DFT results

| crystal | case | functional | remark | change in the vacuum energy level from the adsorbate-free to the adsorbate-covered surface [eV] |
|---|---|---|---|---|
| clean (0001) face of Al$_{2}$O$_{3}$ in the alpha phase | intact adsorbed CF4, areal coverage of 0.73 per square nanometer | r²SCAN on r²SCAN+rVV10 geometries | - | -0.34 |
| a-HfO$_{2}$ with OH coverage of 6.7 nm⁻² | intact adsorbed HfCp(NMe2)3, areal coverage of 0.84 per square nanometer | r²SCAN on r²SCAN+rVV10 geometries | one small patch, and a learned potential made the glass; at best metastable, as a reacted form is lower; a bond of the surface opens | -0.22 |
| α-cristobalite SiO$_{2}$ (101) with silanol number α$_{OH}$ = 4.9 nm⁻² (single silanols) | adsorbed product of the step O-Si(nPr)(OMe)2* + H → O-Si(OMe)2* + C3H8 (earlier: Si(nPr)(OMe)3 binds at O-H and loses OMe as MeOH), areal coverage of 0.61 per square nanometer | r²SCAN on r²SCAN+rVV10 geometries | the product may have lower forms | -0.52 |